| formula | space group | system | functional | result |
|---|---|---|---|---|
| MnGa(AsF6)F6 | P1 | - | r2SCAN+U+rVV10 | density 4.04 g cm⁻³; E_hull (compound itself excluded from the hull) 44 meV atom⁻¹ |
| Pt₅Zn₂Ge | Pbam | - | r2SCAN | density 16.68 g cm⁻³; E_hull (compound itself excluded from the hull) -15 meV atom⁻¹; cohesive energy per atom 4.91 eV atom⁻¹; Fermi-level density of states 0.16 per eV per atom |
| Fe₄NiSb₄ | I4/m | - | r2SCAN | G 18 GPa; elastic modulus 50 GPa |
| Y₂Re₃Ir | R-3m | (01-12) surface plane | r2SCAN | surface formation energy 2.36 J/m² |
| IrPtGe2 | Pmn21 | - | r2SCAN | formation enthalpy -0.45 eV atom⁻¹ |
| Cs₂Mg₁₉Te₂₀ | P-4m2 | - | r2SCAN+rVV10 | average volume per atom 34.1 A^3/atom |
| RaSmCdPSe₂ | Pnma | - | r2SCAN | r2SCAN high-frequency relative permittivity 7.63 |
| Cu₅In₁₇Se₂₈ | P1 | - | HSE06 | theoretical VBM–CBM gap 0.30 eV |
| Ti₄Os₅Ge | P4/m | - | r2SCAN | net magnetic moment μ 0.00 μB/atom |
| YHf₂ZrN₅ | Cmcm | - | r2SCANh | theoretical VBM–CBM gap 1.11 eV |
| K₄Li₂MgSiAs₄ | I-42m | - | r2SCAN+rVV10 | density 2.99 g cm⁻³; cohesive energy per atom 2.84 eV atom⁻¹ |
| Al₃SbTe₆ | P-31c | - | r2SCAN+rVV10 | formation enthalpy -0.39 eV atom⁻¹ |